First-principles data

1. SnSi4Ge5 (R3m), under biaxial strain of -1.5% in the (0001) plane: DFT-PBEsol average DOS within approximately ±0.2 eV of the Fermi level 0.091 states/eV per atom, strain energy 5.425 meV atom⁻¹, mean biaxial stress (tension positive) -2.514 GPa
2. FeCoMn2 (F-43m), under biaxial strain of -1% in the (111) plane: DFT-PBE average DOS within approximately ±0.2 eV of the Fermi level 1.040 states/eV per atom, average electron speed at the Fermi level 1.851 10⁵ m/s, spin polarization near the Fermi level 65.13 %, maximum local spin moment 2.549 μB, strain energy 3.066 meV atom⁻¹, mean biaxial stress (tension positive) -4.287 GPa
3. PdPtSn2 (Pmn21): DFT-PBE average DOS within approximately ±0.2 eV of the Fermi level 0.248 states/eV per atom
4. Ti4Fe2O (C2/m): DFT-PBEsol (remark: doubtful) average DOS within approximately ±0.2 eV of the Fermi level 0.931 states/eV per atom
5. Co3Pd (C2/m), ferromagnetic: DFT-PBEsol average DOS within approximately ±0.2 eV of the Fermi level 0.985 states/eV per atom, average electron speed at the Fermi level 3.072 10⁵ m/s, spin polarization near the Fermi level -71.32 %, maximum local spin moment 1.781 μB
6. AgFeOS (R3m): DFT-r2SCAN average DOS within approximately ±0.2 eV of the Fermi level 0.692 states/eV per atom, average electron speed at the Fermi level 2.582 10⁵ m/s, spin polarization near the Fermi level -12.59 %, maximum local spin moment 3.409 μB
7. CuPt (P-6m2): DFT-PBEsol average DOS within approximately ±0.2 eV of the Fermi level 0.411 states/eV per atom, average electron speed at the Fermi level 7.511 10⁵ m/s, free-carrier plasma energy averaged over all directions 6.963 eV, intraband plasma energy for polarisation parallel to the basal plane 7.717 eV, c-axis Drude plasma frequency 5.131 eV, orientationally averaged ρλ figure of merit 8.043 10⁻¹⁶ Ω m²
8. TiNbC2 (P4/mmm), (001) in-plane biaxial strain of +4.5%, no out-of-plane cell relaxation: DFT-PBEsol average DOS within approximately ±0.2 eV of the Fermi level 0.355 states/eV per atom, average electron speed at the Fermi level 6.064 10⁵ m/s, strain energy 85.46 meV atom⁻¹, mean biaxial stress (tension positive) 25.85 GPa
9. Fe6MnPt (P4/mmm): DFT-PBEsol average DOS within approximately ±0.2 eV of the Fermi level 1.081 states/eV per atom, spin polarization near the Fermi level 9.64 %, maximum local spin moment 2.549 μB
10. PtNiSi (Amm2): DFT-r2SCAN average DOS within approximately ±0.2 eV of the Fermi level 0.210 states/eV per atom
11. PdAu (R-3m), under biaxial strain of +1.6% in the (0001) plane: DFT-r2SCAN average DOS within approximately ±0.2 eV of the Fermi level 0.582 states/eV per atom, average electron speed at the Fermi level 5.294 10⁵ m/s, strain energy 5.720 meV atom⁻¹, mean biaxial stress (tension positive) 3.360 GPa
12. Ru4GeSi3 (Pm), in the unit cell of Pt4GeSi3: DFT-PBEsol average DOS within approximately ±0.2 eV of the Fermi level 0.950 states/eV per atom